DFT results

- Hf4Ni4BiSb3 in Fmm2: MACE-MPA-0 (machine-learned potential) (remark: doubtful: it includes the strain energy of another functional's geometry) ΔH$_{f}$ -0.44 eV atom⁻¹
- rhombohedral Ge$_{5}$Si$_{2}$C$_{7}$ in R3m, #160: TM (remark: doubtful: it includes the strain energy of another functional's geometry) ΔH$_{f}$ 0.52 eV atom⁻¹
- monoclinic Ta$_{2}$WTe$_{3}$S$_{3}$ in Cm, #8: PET-MAD-S 1.6 (machine-learned potential) (remark: doubtful: it includes the strain energy of another functional's geometry) ΔH$_{f}$ -0.67 eV atom⁻¹
- Ni2Cu in Immm: DFT (r2SCAN) ΔH$_{f}$ 0.06 eV atom⁻¹
- tetragonal La$_{2}$SnN$_{2}$Se$_{2}$ in I4/mmm, #139: PET-OMat-S+D3(BJ) (machine-learned potential) ΔH$_{f}$ -1.31 eV atom⁻¹
- hexagonal RbCoO$_{2}$ in P6$_{3}$/mmc, #194: hybrid DFT (HSE06) (remark: doubtful: it includes the strain energy of another functional's geometry) ΔH$_{f}$ -1.20 eV atom⁻¹
- tetragonal HfTiCu in P4/nmm, #129: DFT (PBEsol) ΔH$_{f}$ -0.13 eV atom⁻¹
- RbBe4As2P in C2/m: DFT (PBEsol) ΔH$_{f}$ -0.23 eV atom⁻¹
- tetragonal Fe$_{5}$AlSi$_{4}$ in P4/mmm, #123: DFT (r2SCAN) (remark: doubtful) ΔH$_{f}$ -0.29 eV atom⁻¹
- YScTa2O8 in I-4: MACE-MPA-0 (machine-learned potential) ΔH$_{f}$ -3.33 eV atom⁻¹
- triclinic CsRbLi$_{2}$GeO$_{4}$ in P-1, #2: DFT (r2SCAN) ΔH$_{f}$ -2.03 eV atom⁻¹
- tetragonal Y$_{2}$Pt$_{5}$Si$_{2}$ in P4/mmm, #123: rev-vdW-DF2 ΔH$_{f}$ -1.10 eV atom⁻¹
- monoclinic Mn$_{4}$CoGa in C2/m, #12: DFT (PBEsol) (remark: doubtful) ΔH$_{f}$ -0.07 eV atom⁻¹
- TiCo2B4 in Immm: PET-OMat-S (machine-learned potential) ΔH$_{f}$ -0.61 eV atom⁻¹
- Hf2CoAl3 in Cmmm: DFT (PBEsol) ΔH$_{f}$ -0.34 eV atom⁻¹
- Ti2CrN in P63/mmc: optPBE-vdW (remark: doubtful: it includes the strain energy of another functional's geometry) ΔH$_{f}$ -0.80 eV atom⁻¹